Calculated properties

Q: What does rev-vdW-DF2 give for Nb3TeI7 (P3m1) (uniaxial strain ε = +1.6% along [11-20])?
A: The energy relative to the unstrained cell is 1.779 meV/atom and the uniaxial stress, positive in tension is 1.161 GPa.

Q: What does r²SCAN+D3(BJ) give for SnPt2STe4Se (Cm)?
A: The lattice constant a is 20.34 Å, the lattice constant b is 3.943 Å, the lattice constant c is 5.785 Å, the density is 8.091 g/cm³, the mean distance to the nearest neighbour is 2.594 Å and the β of the conventional cell is 90.49 °.

Task: estimate the r2SCAN result for RuCoPbO6 (P-31c).
Answer: energy of formation -1.14 eV per atom

Q: What does r2SCAN give for BaSrNb4O12 (P2/m) (-1.2% (100) biaxial strain) (remark: doubtful)?
A: The hole mass (harmonic mean over directions) is 1.809 m_e.